r²SCAN predicts that O-site C with added H close to the a-HfO2/a-InGa3Zn2O8 interface (6.8 Å into the a-InGa3Zn2O8 from interface 2) (remark: one site in one model; the defect moves or rebonds away from this site; an unsure charge correction; the passivant doesn't stay bonded at the defect; includes a wider rearrangement of the stack; not checked against measurements) has a binding energy (positive if bound) relative to interstitial H 4.9 Å into the amorphous InGa3Zn2O8, Fermi level at the VBM of amorphous InGa3Zn2O8 of -0.47 eV, a binding energy (positive if bound) relative to interstitial H 4.9 Å into the amorphous InGa3Zn2O8, Fermi level at mid-gap of amorphous InGa3Zn2O8 of -0.47 eV and an E_bind (> 0 if bound) relative to interstitial H 4.9 Å into amorphous InGa3Zn2O8, E_F at CBM (a-InGa3Zn2O8) of -0.47 eV.